Calculated properties

## CoCu3Pt4 [#123], using the CoCu3Al4 cell parameters
r2SCAN meta-GGA results
density of states within about 0.2 eV of the Fermi level: 0.612 states/eV per atom
spin polarisation near the Fermi level: -38.13 %
largest spin moment on one atom: 2.219 μB

## Al4As6BSb [#156]
DFT (PBEsol) results
formation energy: -0.07 eV per atom

## Fe2Ge2Yb [#139], AFM, alternating (001) planes
r2SCAN meta-GGA results
magnetic moment: 0.00 μB per atom

## Pt2S6V [#148], spin-polarized, FM
mBEEF results
remark: doubtful: it includes the strain energy of another functional's geometry
formation energy: -0.46 eV per atom

## Co2Pt5Ni3 [C2/m], +1.6% biaxial strain in the (001) plane
DFT (PBEsol) results
longest distance from Pt to its first shell of neighbours: 2.682 Å
strain normal to the (001) plane: -1.397 %

## GeMg2O6Ti [#12]
DFT (PBEsol) results
hole mass (harmonic mean over directions): 0.974 m_e

## HfSe6SnZr [#149]
rev-vdW-DF2 results
bulk modulus: 31 GPa

## Al3InN4 [#160]
DFT (PBEsol) results
shear modulus (Hill average): 91.86 GPa
Young's modulus (Hill average): 235.4 GPa
elastic constant C11: 326.7 GPa
elastic constant C12: 110.0 GPa
elastic constant C13: 87.06 GPa

## Nb2TaAl [P4/mmm]
HSE06 hybrid DFT results
density of states within about 0.2 eV of the Fermi level: 0.419 states/eV per atom
mean Fermi velocity: 4.371 10⁵ m/s

## ScCoC [P42/mmc], spins alternating (110) planes
r2SCAN-L results
remark: doubtful
largest spin moment on one atom: 0.840 μB

## BiCl6KMn [#149], AFM, alternating (10-10) planes
r2SCAN meta-GGA results
density: 3.136 g/cm³
mean distance to the nearest neighbour: 2.631 Å

## CoY [#63], ε_[100] = -2%, uniaxial
mBEEF results
density of states within about 0.2 eV of the Fermi level: 0.887 states/eV per atom
mean Fermi velocity: 1.952 10⁵ m/s
energy relative to the unstrained cell: 1.299 meV/atom
uniaxial stress, positive in tension: -1.106 GPa